Calculated properties

Within r2SCAN, HfSe (P-6m2) is found to have a density of states within about 0.2 eV of the Fermi level of 0.075 states/eV per atom.
Within SCAN, BaAl4 (I4/mmm) (at 1 GPa) is found to have a density of states within about 0.2 eV of the Fermi level of 0.248 states/eV per atom.
Within rev-vdW-DF2, ZrNbN2 (P4/mmm) is found to have a density of states within about 0.2 eV of the Fermi level of 0.453 states/eV per atom.
Fe2IrGa (Fm-3m) (in the Fe2CoGa lattice) was studied in PBEsol, where its density of states within about 0.2 eV of the Fermi level equals 1.064 states/eV per atom, its mean Fermi velocity equals 2.372 10⁵ m/s, its spin polarisation near the Fermi level equals -33.65 % and its largest spin moment on one atom equals 1.737 μB.